Computed values

FeAs (P63/mmc) (started as wurtzite) was studied in AM05 (remark: not the ground state), where its density of states within about 0.2 eV of the Fermi energy equals 1.363 states/eV per atom, its mean Fermi velocity ⟨v_F⟩ equals 2.293 10⁵ m/s, its spin polarization near the Fermi level equals -49.43 % and its largest atomic spin magnetic moment equals 1.635 μ_B. When FeAs (MnP type, Pnma) is measured, the ordered moment is 0.51 μB (for Fe, double-helix order).

Within GGA-PBEsol, In2AlAs3 (P3m1) is found to have a computed lowest direct band-gap energy E_dir of 0.198 eV.

Within GGA-PBE, an isolated sheet of Sn2CO2 (both in-plane lattice constants changed by +1.5%) is found to have an electron affinity (EA) of 6.10 eV.

Within mBJ, SnMgO2 (P4mm, tetragonal) is found to have a computed lowest direct band-gap energy E_dir of 2.942 eV.